Simulation summary

formula & space group & system & functional & remark & result \\
\hline
BiVO4 & C2/c & - & DFT (r2SCAN) & - & calculated band gap 2.16 eV \\
Al2VO4 & Imma & - & hybrid DFT (HSE06) & - & formation energy -2.95 eV per atom \\
VPdSi & Pnma & element: Si, hole: whole & r2SCAN, with a whole hole & - & cross-section at the first peak of the Si K edge with a whole hole 0.237 Mb \\
CoSnO4 & P2/m & - & r2SCAN+U+rVV10 & - & volume 11.0 Å³ per atom \\
Bi2CoSnO6 & R-3m & - & r2SCAN+U+rVV10 & - & volume 13.9 Å³ per atom \\
Sc3Ni5Cu7Cd3 & P3m1 & - & r2SCAN, quasi-harmonic to first order & - & mean linear thermal expansion at 300 K by r2SCAN 13.3 10⁻⁶/K; mean linear thermal expansion from 300 to 1000 K by r2SCAN 13.9 10⁻⁶/K; mean Grüneisen parameter at 300 K by r2SCAN 1.87; thermal pressure coefficient at 300 K by r2SCAN 5.34 MPa/K \\
ScMo2Re2C4 & P-3m1 & - & DFT (r2SCAN) & - & net magnetic moment 0.00 μB per atom \\
Mg2MnAl2V3O2(PO4)4(OH)F & Pm & - & r2SCAN+U & - & formation energy -2.58 eV per atom \\
C20H2O10N20Se18 & P-1 & - & r2SCAN+D4 & - & shear modulus 5 GPa; Young's modulus 12 GPa \\
Sn2NI & C2/c & - & r2SCAN+rVV10 & - & net magnetic moment 0.00 μB per atom \\
La2GeBr2 & P-3m1 & - & r2SCAN+D4 & - & volume 33.9 Å³ per atom \\
Ti4CrMnInAl & Pmm2 & double counting: fixed, bands: pbesol, kelvin: 600 & PBEsol+DMFT at 600 K with a fixed double counting & - & magnetic ions' share of the states at the poorer edge of the gap by DMFT, taken as 0 if there is no gap or a wide band sets it 0.00 % \\
Ti6CN2 & P4_2/mnm & - & DFT (r2SCAN) & - & net magnetic moment 0.00 μB per atom \\
KBa11Ti9V3N24 & Cmm2 & - & DFT (r2SCAN) & - & shear modulus 47 GPa; Young's modulus 123 GPa \\
ScPtGe2As5 & P-1 & - & r2SCAN+rVV10 & - & volume 21.5 Å³ per atom \\
(310) Nb6Mn6ZnGaSi4 surface & C2/m & - & DFT (r2SCAN) & - & surface energy 2.33 J/m² \\
InZr2TiN5 & Pnma & - & DFT (r2SCAN) & - & volume 13.9 Å³ per atom \\
LaScC2 & C2/m & - & r2SCAN+rVV10 & - & density 5.00 g/cm³; energy above competing phases 152 meV/atom; cohesive energy 6.28 eV/atom; states at Fermi level 0.20 per eV per atom \\
(10-10) Lu2Co3Ru surface & P6_3/mmc & - & DFT (r2SCAN) & - & work function 2.97 eV \\
Zn2InNbN4 & Pmn2_1 & - & DFT (r2SCAN) & - & net magnetic moment 0.00 μB per atom \\
SrCuIn5 & Cm & - & DFT (r2SCAN) & - & net magnetic moment 0.00 μB per atom \\
Ni2Fe10O15(SeO3)2 & P321 & - & r2SCAN+U+rVV10 & - & bulk modulus 92 GPa \\
(101) chalcopyrite-type CuPN2 surface & - & - & DFT (r2SCAN) & may be polar & surface energy 1.77 J/m² \\
CdAl2SnAs4 & I-4 & - & hybrid DFT (HSE06) & - & calculated least direct gap 1.21 eV \\